Simulation summary

1. ordered ZnSe0.25S0.75 (space group P-43m, #215), Cu interstitial, ordered alloy: r2SCAN with HSE06 band edges (remark: a lower state may be missing; a charge may not be stable; a further charge may be stable) maximum stable charge state, q_max 1 e, minimum stable charge state -1 e
2. hafnium silicate (space group I41/amd, #141), complex of Ti at the Hf position and the O vacancy, charge +1, spin 1/2, about Cs symmetry, nucleus: O with 1 Si at 1.65 Å, 1 Hf at 2.19 Å and 1 Ti at 2.19 Å, 2.19 Å from the atom with the most spin: r2SCAN on HSE06 geometries (remark: in a test radical the isotropic part was over 25% off the all-electron value) Fermi contact hyperfine coupling a_iso of ¹⁷O 1.83 MHz, ¹⁷O anisotropic hfi parameter (A∥ − a)/2 -1.38 MHz
3. [Ge(C3H4O3)(OH)4]²⁻ anion in water, octahedral, singlet, ligand bound by 1 alcohol O and 1 carboxyl O; ligand, in any protonation state: L-lactate: B3LYP-D4/C-PCM with no outer waters O–H bond length for the most positively charged H 0.968 Å, ZPVE 329.1 kJ/mol, CN(Ge) 6
4. bare (110) surface of GaAs, etch step *GaF + F2(g) → *GaF-F + F (on 1 As), where F is shared with Ga (F2 splitting its F-F bond; once the site has reacted with 1 F2), in-plane cell area of 1.35 nm²: RPBE//r2SCAN+rVV10 (remark: not checked against measurements) E_ads of the reactant (negative if bound) 0.03 eV, product energy relative to the separated reactants -4.70 eV
5. bare TiN(100), C atom (in C6H14N; bonded to 3 H and C; one of 4 alike) of the adsorbed product of the step SiH3(NiPr2) → SiH3* + NiPr2*, coverage 0.86 per nm²: r2SCAN ΔSCF on r2SCAN+rVV10 geometries (remark: not checked against measurements; the product may have lower forms) initial-state contribution to the C 1s core-level shift relative to C bonded to 3 H and C in gas-phase SiH3(NiPr2) (work function of the adsorbate-free surface added) -0.46 eV
6. non-crystalline InGaZnO4 formed by cooling at 270 kelvin per picosecond, O atom (neighbours Ga at 1.84 Å (which has 4 O), In at 2.12 Å (4 O), In at 2.16 Å (5 O)), melt-quench model no. 7, without defects, 1 eV smearing, energy calibration from the experimental ZnO peak position: LAK with a full core hole on r2SCAN geometries (remark: such values missed their lab check; a learned potential made the glass) leading-edge position of the O K-edge XAS at σ_abs = 0.25 Mb 531.81 eV, O K-edge XAS centroid (528–548 eV) 538.30 eV, oxygen K-edge absorption peak energy (1st of 5 peaks) 534.0 eV, absorption peak position E_peak at the O K edge (peak 2 of 5) 535.9 eV, energy of the 3rd of 5 peaks in the O K-edge XAS spectrum 537.3 eV, O K-edge NEXAFS peak position (4th of 5) 540.6 eV
7. aqueous-phase acidic hydrolysis of the silicon–nitrogen bond by H3O⁺ in silicon nitride modeled as the SiF3-NHSiH3 cluster, associative path, 1 extra explicit water, 1 M etchant: ωB97M-V/C-PCM//B3LYP-D4 (remark: this method missed its lab check; with so few waters the barrier may be far off; ωB97M-V's Si-N barriers are far below those from measured etch rates) Gibbs free energy barrier at 25 °C (largest rise from the reactants or any preceding minimum) 51.0 kJ/mol, decadic logarithm of the Eyring–Polanyi rate per bond in s⁻¹ at 25 °C with etchant at 1 mol dm⁻³ 3.9
8. Nb (space group Im-3m), Sb on Nb's site: r2SCAN meta-GGA (remark: not checked against measurements) solution energy of Sb relative to bulk Sb -1.20 eV
9. clean β-Si3N4(0001) surface, band of the rock of CH3 bonded to Si (the 2nd highest in wavenumber of 3 such; 3 modes per cell) at the reacting site after the step SiMe3(NMe2) → SiMe3* + NMe2*, simulation cell of 1.5 nm²: r2SCAN+rVV10 (remark: such values missed their lab check in r2SCAN+rVV10; the product may have lower forms) position of the band's lowest-lying mode in the harmonic approximation 791 cm⁻¹, upper end of the band's harmonic frequency range 833 cm⁻¹
10. an extra Ba atom in porous organosilicate glass (SiCOH) with two methyl groups to three Si, charge 0, mean over cells' lowest sites: DD-PBE0 on r2SCAN geometries (remark: not checked against measurements; the glass is a bond-switching model) solution energy relative to a free Ba atom -1.41 eV
11. non-crystalline Ga-Zn oxide of metal composition Ga:Zn = 1:5, O atom (neighbours Ga at 1.84 Å (which has 4 O), Zn at 1.91 Å (3 O), Zn at 1.99 Å (4 O); 3.03 Å from the defect) at an O vacancy (charge +2; the missing O was bonded to 1 Ga and 3 Zn; nearest metals Zn at 2.3 Å, Zn at 2.4 Å, Zn at 2.5 Å, Ga at 3.1 Å and Zn at 3.4 Å), broadening = 1 eV, energy calibrated to expt. ZnO peak: r2SCAN with half a core hole (remark: not checked against measurements; a learned potential made the glass; includes a lasting rearrangement of the glass) absolute height of the 1st of 2 peaks in the oxygen K-edge absorption spectrum 1.35 Mb, O K-edge absorption cross section at the 2nd of 2 peaks 0.57 Mb
12. cubic boron arsenide, complex of Si at the As position and the B vacancy, most stable geometry for each charge state: DD-r2SCAN (remark: not checked against measurements) lowest principal value of the defect elastic dipole, q = -1, Fermi energy at the valence-band maximum (expansion positive) -10.7 eV, second-largest principal value of the elastic dipole tensor Pij at q = -1 with the Fermi level at the valence band edge (positive sign for expansion) -3.4 eV, P_max(q = -1, EF = E_VBM), largest eigenvalue of the elastic dipole tensor (positive = expansion) 5.4 eV
13. bare GaN(10-10) surface, Al atom (bonded to 3 Cl, and to 2 N and Ga of the surface) of intact adsorbed AlCl3, at a coverage of 1.01/nm²: PBEsol ΔSCF on r2SCAN+rVV10 geometries (remark: its lab check passed, but had no case like this; its calibration, in a metal, may not carry over; at best metastable, as a reacted form is lower) EB(Al 2p3/2) (adsorbate-free surface E_vac = 0, calibrated to one experimental line) 79.85 eV
14. divanadium nitride (space group P-31m, #162), Ca at the vanadium position, element-rich limits at μi = μi(pure element) or where a vacancy formation energy reaches zero, other compounds neglected: r2SCAN meta-GGA (remark: not checked against measurements) solution energy of Ca under V-rich conditions, relative to bulk Ca 3.18 eV, solution energy of Ca under N-rich conditions, relative to bulk Ca 1.53 eV
15. α-quartz GeO2 (space group P3121), P on Ge's site, net spin 1 μB at charge 0 and 0 μB at charge -1: DD-r2SCAN (remark: one charge is never the lowest (negative U); such values missed their lab check) full width at half maximum of the emission band at 0 K for electron capture at charge 0 0.54 eV, PL band width W(0 K) for hole capture by the -1 state 0.54 eV
16. amorphous In2O3, In atom (bonded to 6 O at 2.11 to 2.58 Å), defect-free, quenched sample 5: r2SCAN with semicore states (remark: such values missed their lab check, which had only other elements; a learned potential made the glass) indium-115 quadrupolar coupling C_Q 228 MHz
17. SiH3N(CH3)2* → SiH2N(CH3)2* + H* on the Si-terminated tetragonal MoSi2(112) surface with 1.8 C6H6/nm² preadsorbed, A = 1.65 nm²: harmonic transition-state theory on RPBE//rev-vdW-DF2 (remark: an adsorbed state may be short-lived; the barrier may be too high, as the path starts above the reactants' lowest state; may be too fast, as any rise to the separated fragments isn't counted; the reactant is unbound in this method, so this means little) log10 of the forward rate constant in s⁻¹ at 200 °C 11.3, log10 of the forward rate constant in s⁻¹ at 300 °C 11.7, log10 of the forward rate constant in s⁻¹ at 400 °C 12.1
18. SiH4 adsorbed on a (110) molybdenum surface already carrying 1.7 acetylacetonate groups per square nanometer, 1.75 nm² cell, acac: acetylacetonate: RPBE//rev-vdW-DF2 (remark: the same calculation in rev-vdW-DF2 missed its lab check on clean surfaces; the layer rearranges into a higher form than its reference, and a lower one may exist; an adsorbed state may be short-lived; it may split as it lands; the search may have missed a lower arrangement of the layer) adsorption energy E_ads (negative = bound) -1.51 eV
19. W/Ag(111) (single adatom, B step, triangular microfacet): DFT (PBEsol) (remark: the same calculation in r2SCAN+rVV10 missed its lab check on barriers; the adatom is metastable, as it's lower once it enters or rearranges the surface; it may sink or react before it hops) terrace migration energy for hopping, upper terrace 0.018 eV, Ed for hopping along the lower side of the step edge 0.387 eV, step-down diffusion barrier via the hopping mechanism, relative to the upper-edge site 0.603 eV, excess energy of the hop-down transition state over the terrace-hop transition state 0.579 eV, Ea for step descent by exchange (initial state at the upper step edge) 0.000 eV, saddle-point energy for step descent by exchange relative to the terrace-diffusion saddle point -0.024 eV
20. ZrO2:(Y,W) in the polar Pca2₁ phase, on 12.5% and 6.25% of cation sites respectively, stress-free, one Zr26Y4W2O64 SQS, homogeneous ferroelectric reversal along the tetragonal-mediated path: DFT-LDA (remark: not checked against measurements; the tetragonal structure is distorted) barrier height for polarization switching 23.1 meV per formula unit, reaction energy of polarization switching, E_final − E_initial, without dopant rearrangement -1.2 meV per formula unit, Ps along c (ΔP/2) 52.7 μC/cm²
21. amorphous In-Ga-Zn oxide (In:Ga:Zn = 1:4:1), O atom (of a hydroxyl; neighbours Ga at 1.83 Å (which has 4 O), Zn at 2.01 Å (5 O); H at 1.008 Å; 1.01 Å from the defect) at interstitial H (charge +1; as a hydroxyl; nearest metals Ga at 2.3 Å, Ga at 2.4 Å, Zn at 2.5 Å, Zn at 2.6 Å and Ga at 3.1 Å): HSE06 ΔSCF on r2SCAN geometries (remark: a learned potential made the glass; without the cell's charged background, about 0.2 eV higher per unit of positive charge) ΔEB(O 1s) with respect to the pristine-film O average 1.50 eV
22. the reaction CoCl2* + Al* → AlCl* + CoCl* on Al/Co-terminated CoAl(110) precovered with 14.3 Al per nm², 0.91 nm² cell: RPBE//rev-vdW-DF2 (remark: an adsorbed state may be short-lived; it may split as it lands; the barrier may be too low, as DFT didn't follow the whole path; DFT didn't follow the whole path) activation barrier from reactants adsorbed at infinite separation 0.12 eV
23. m-hafnium oxide, complex of N at the O position and N at the O position, O sites: CN = 3 to Hf, d_avg = 2.08 Å, and CN = 3 to Hf, d_avg = 2.08 Å, M = 2 μB (q = +2), 1 μB (q = +1): HSE06 hybrid DFT (remark: the spin is unsure; the host also self-traps holes; such barriers missed their lab check, and real ones can be far lower) height of the crossing point above the initial-state minimum in the configuration coordinate diagram, hole capture at q = +1 0.32 eV, Marcus barrier for valence-band hole capture by the +1 charge state 0.32 eV
24. carbon (space group Fd-3m, #227), complex of substitutional Mg and substitutional O, charge +1, spin 3/2, about Cs symmetry, nucleus: C with 3 C at 1.49 to 1.50 Å and 1 Mg at 2.35 Å, with the most spin: DD-PBE0 on HSE06 geometries (remark: the ground state is unsure) ¹³C Fermi contact term a 42.4 MHz, anisotropic ¹³C HFC A_aniso (A∥ = A_iso + 2A_aniso) 25.0 MHz, Voronoi spin population of the atom 0.633 electrons
25. Si0.5Ge0.5(100)-(2×1), with one Cl on each dimer atom, one impact of a neutral 25 eV Ne atom, incident along the normal, aimed at a point 0.1 Å from the highest Si atom, on a line that passes 0.64 Å from Cl 1.9 Å above the top and 0.10 Å from Si at the top, slab at 0 K, depths below the host's highest atom, negative above it: r2SCAN molecular dynamics (remark: one trajectory, not a mean) E_kin,proj(t = 29.4 fs) 8.45 eV, E_kin,proj(t = 38.6 fs) 3.48 eV, E_kin,proj(t = 64.1 fs) 3.24 eV, E_kin,proj(t = 87.1 fs) 3.08 eV, E_kin,proj(t = 99 fs) 3.13 eV, E_kin,proj(t = 122.6 fs) 3.22 eV
26. C diffusion along the coincidence interface of Ir(111) with TiN(001), matched at 16:11 surface cells, rotated by 4.3°, TiN strained by 3.6% and 0.3%: DFT (PBEsol) (remark: the same calculation in r2SCAN missed its lab check; an idealized interface) C interstitial migration barrier along [-101] 2.38 eV, C interstitial migration barrier along [1-21] 2.38 eV
27. the reaction 1/2 [Cu(Me-amd)]2(g) + 2 [AlH(CH3)2]2(g) → CuAl(s) + Al(Me-amd)(CH3)2(g) + 2 Al(CH3)3(g) + 2 H2(g), Me-amd: N,N'-dimethylacetamidinate: optB88-vdW//rev-vdW-DF2 (remark: this method missed its lab check, putting depositions too far uphill) ZPE-uncorrected reaction energy (electronic energies only) -0.93 eV, Gibbs free energy of reaction at 200 °C and 1 bar partial pressure of each gas -2.81 eV, Gibbs free energy of reaction at 300 °C and 1 bar partial pressure of each gas -3.17 eV, Gibbs free energy of reaction at 400 °C and 1 bar partial pressure of each gas -3.53 eV
28. unmodified anatase TiO2(101), reaction Ti(CH3COO)* + CH3COOH(g) → Ti(CH3COO)2* + H* (on O) at a top Ti atom (originally bonded to 5 O), cell area 1.55 nm²: r2SCAN+rVV10 (remark: not checked against measurements; a state may be metastable) ligand-uptake reaction energy -1.15 eV
29. WO2F2* dissociation into WO2F* and F* on the Si-terminated (112) surface of tetragonal WSi2 with 4.8 preadsorbed O atoms per nm², A = 1.24 nm²: RPBE//rev-vdW-DF2 (remark: this method puts whole depositions too far uphill; the surface itself rearranges) ΔE_rxn (species adsorbed separately) -0.41 eV
30. non-crystalline Ga-Zn oxide of metal composition Ga:Zn = 2:1, O atom (bonded to 2 Ga and 1 Zn; 3.00 Å from the defect) at an O vacancy holding one H (charge +1; as H on metal; the missing O was bonded to 2 Ga and 2 Zn; nearest metals Ga at 1.7 Å, Ga at 2.2 Å, Zn at 2.5 Å, Zn at 2.5 Å and Zn at 2.9 Å): LAK on r2SCAN geometries (remark: such values missed their lab check; a learned potential made the glass) ¹⁷O quadrupole coupling C_Q (eQV_zz/h) 3.82 MHz
31. isolated slab with 8 metal-atom layers built from bulk P21/c ZrO2 in the (101) orientation, 2 H2O adsorbed on each surface per 42 Å² cell: LDA on r2SCAN+rVV10 geometries (remark: the same calculation in r2SCAN+rVV10 missed its lab check) specific surface energy (mean of both faces, relative to the crystal and free H2O at 0 K) 0.23 J/m2, energy of adsorption on the initially bare film, per H2O (negative when energetically favoured) -2.116 eV
32. low-cristobalite SiO2(101) (single-silanol coverage: 4.9 nm⁻²), band of the C-H stretch of CH bonded to two C and O (one mode per cell) at the reacting site after the step O-SiMe3* + AlMe2(OiPr) → O-AlMe(OiPr)* + SiMe4 (earlier: SiMe3(NMe2) binds at O-H and loses NMe2 as HNMe2), simulation cell of 1.6 nm²: r2SCAN+rVV10 (remark: such values missed their lab check in r2SCAN+rVV10; the product may have lower forms) harmonic frequency 2944 cm⁻¹, anharmonic frequency (Morse estimate) 2801 cm⁻¹, harmonic freq. (deuterated, H → D) 2165 cm⁻¹